First-principles data

- AgSbO3 (C2/m), neutral Ag-on-Sb antisite, 30-atom cell, from the pure elements: HSE06 hybrid DFT (remark: doubtful: it includes the strain energy of another functional's geometry) energy of formation 7.98 eV
- cubic perovskite CsMnCl$_3$, neutral V$_{\mathrm{Cs}}$ center, 40-atom supercell, referenced to the pure elements: MS0 (remark: doubtful: it includes the strain energy of another functional's geometry) energy of formation 4.99 eV